{"formula": "surface reaction HCOOH_ads → HCOO_ads + H_ads on Ru(0001) with 5.9 × 10¹⁴ cm⁻² of preadsorbed O", "case": "slab area 1.02 × 10⁻¹⁴ cm² per cell", "xc": "harmonic transition-state theory on r2SCAN+rVV10//rev-vdW-DF2", "remark": "the same calculation in rev-vdW-DF2 missed its lab check on clean surfaces' barriers", "log10 of the forward rate constant in s⁻¹ (200 °C)": 8.5, "log10 of the forward rate constant in s⁻¹ (300 °C)": 9.4, "log10 of the forward rate constant in s⁻¹ (400 °C)": 10.0, "log10 of the backward rate constant in s⁻¹ (300 °C, per site at unit coverages)": 4.8}
{"formula": "the reaction CF3C(O)O* → CF2C(O)O* + F* on Ir(111) precovered with 7.8 F per nm²", "case": "1.03 nm² cell", "xc": "harmonic transition-state theory on RPBE//rev-vdW-DF2", "log10 of the forward rate constant in s⁻¹ (200 °C)": -4.8, "log10 of the forward rate constant in s⁻¹ (300 °C)": -1.7, "log10 of the forward rate constant in s⁻¹ (400 °C)": 0.4, "log10 of the backward rate constant in s⁻¹ (300 °C, per site at unit coverages)": 10.3}
{"formula": "reaction Al(CH3)2Cl* → Al(CH3)2* + Cl* on Al-terminated θ-CuAl2(001) precovered with 2.2 hfac per nm²", "case": "1.83 nm² cell, hfac: hexafluoroacetylacetonate", "xc": "harmonic transition-state theory on RPBE//rev-vdW-DF2", "remark": "the layer rearranges into a lower form than its reference; the layer has a lower arrangement that the search missed; the surface itself rearranges; counts from the reactant's rearranged layer; the top may be too high, as its layer is in a higher form than the reactant's; the search may have missed a lower arrangement of the layer; may be too fast, as any rise to the separated fragments isn't counted; the reactant is unbound in this method, so this means little", "log10 of the forward rate constant in s⁻¹ (200 °C)": 4.4, "log10 of the forward rate constant in s⁻¹ (300 °C)": 5.9, "log10 of the forward rate constant in s⁻¹ (400 °C)": 6.9}
{"formula": "surface reaction Rh(CH₂CHCH₂)(CO)₂(ads) → Rh(CO)₂(ads) + CH₂CHCH₂(ads) on Rh(211) at an initial CH₂CHCH₂ coverage of 1.9 nm⁻²", "case": "slab area 1.07 × 10⁻¹⁴ cm² per cell", "xc": "harmonic transition-state theory on r2SCAN+rVV10//rev-vdW-DF2", "remark": "the same calculation in rev-vdW-DF2 missed its lab check on clean surfaces' barriers; the layer rearranges into a higher form than its reference, and a lower one may exist; the slab's lower magnetic state isn't used; may be too fast, as any rise to the separated fragments isn't counted", "log10 of the forward rate constant in s⁻¹ (200 °C)": 12.4, "log10 of the forward rate constant in s⁻¹ (300 °C)": 12.5, "log10 of the forward rate constant in s⁻¹ (400 °C)": 12.6, "log10 of the reaction probability per collision from the gas (300 °C, if the layer doesn't block it)": 0.0}
{"formula": "reaction Ru(tmm)(CO)3* → Ru(tmm)(CO)2* + CO* on Al-terminated RuAl(100) precovered with 5.0 C2H5 per nm²", "case": "1.61 nm² cell, tmm: trimethylenemethane", "xc": "harmonic transition-state theory on rev-vdW-DF2", "remark": "this method missed its lab check on clean surfaces' barriers; DFT didn't follow the whole path; may be too fast, as any rise to the separated fragments isn't counted", "log10 of the forward rate constant in s⁻¹ (200 °C)": -11.6, "log10 of the forward rate constant in s⁻¹ (300 °C)": -7.8, "log10 of the forward rate constant in s⁻¹ (400 °C)": -5.2, "log10 of the reaction probability per collision from the gas (300 °C, if the layer doesn't block it)": -22.2}
{"formula": "the reaction MoO2(acac)2* → MoO(acac)2* + O* on Mo(321) precovered with 7.8 H per nm²", "case": "1.67 nm² cell, acac: acetylacetonate", "xc": "harmonic transition-state theory on RPBE//rev-vdW-DF2", "remark": "the barrier may be far too high, as the path may not begin at the reactant's lowest pose; no saddle was found on the path; may be too fast, as any rise to the separated fragments isn't counted", "log10 of the forward rate constant in s⁻¹ (200 °C)": 1.7, "log10 of the forward rate constant in s⁻¹ (300 °C)": 3.8, "log10 of the forward rate constant in s⁻¹ (400 °C)": 5.2, "log10 of the reaction probability per collision from the gas (300 °C, if the layer doesn't block it)": 0.0}
{"formula": "reaction Co(acac)3* → Co(CH3C(O)CHC(CH2)O)(acac)2* + H* on Si-terminated CoSi2(111) precovered with 4.0 CH3 per nm²", "case": "1.49 nm² cell, acac: acetylacetonate", "xc": "harmonic transition-state theory on optB88-vdW//rev-vdW-DF2", "remark": "the same calculation in rev-vdW-DF2 missed its lab check on clean surfaces' barriers; may be too fast, as any rise to the separated fragments isn't counted", "log10 of the forward rate constant in s⁻¹ (200 °C)": -1.3, "log10 of the forward rate constant in s⁻¹ (300 °C)": 1.1, "log10 of the forward rate constant in s⁻¹ (400 °C)": 2.8, "log10 of the reaction probability per collision from the gas (300 °C, if the layer doesn't block it)": -9.2}
{"formula": "CH₃C(CH₂)OH* → CH₃C(CH)OH* + H* on Pt(111)", "xc": "harmonic transition-state theory on rev-vdW-DF2", "remark": "this method missed its lab check on barriers", "log10 of the forward rate constant in s⁻¹ (200 °C)": 7.0, "log10 of the forward rate constant in s⁻¹ (300 °C)": 8.0, "log10 of the forward rate constant in s⁻¹ (400 °C)": 8.7, "log10 of the backward rate constant in s⁻¹ (300 °C, per site at unit coverages)": 6.4, "log10 of the reaction probability per collision from the gas (300 °C)": 0.0}